{"formula": "Ga3O14SbSi2Sr3", "sg": "No. 150", "xc": "r2SCAN meta-GGA", "rigidity modulus [GPa]": 50.5, "E-modulus [GPa]": 131, "Poisson's ratio (μ)": 0.30, "density [g/cm^3]": 4.79, "hydrostatic bulk modulus [GPa]": 110, "universal anisotropy index A^U": 0.13}
{"formula": "In3ScZr12", "sg": "No. 123", "xc": "r2SCAN meta-GGA", "rigidity modulus [GPa]": 48.3, "E-modulus [GPa]": 124, "Poisson's ratio (μ)": 0.28, "density [g/cm^3]": 6.81, "hydrostatic bulk modulus [GPa]": 94.3, "universal anisotropy index A^U": 0.72}
{"formula": "La2Pd3Sb4Ti", "sg": "No. 115", "xc": "r2SCAN meta-GGA", "rigidity modulus [GPa]": 25.4, "E-modulus [GPa]": 69.8, "Poisson's ratio (μ)": 0.38, "density [g/cm^3]": 8.03, "hydrostatic bulk modulus [GPa]": 93.7, "universal anisotropy index A^U": 0.96}
{"formula": "V2Ru3Zn", "sg": "P4/mmm", "xc": "r2SCAN meta-GGA", "rigidity modulus [GPa]": 114, "E-modulus [GPa]": 295, "Poisson's ratio (μ)": 0.29, "density [g/cm^3]": 9.74, "hydrostatic bulk modulus [GPa]": 239, "universal anisotropy index A^U": 0.06}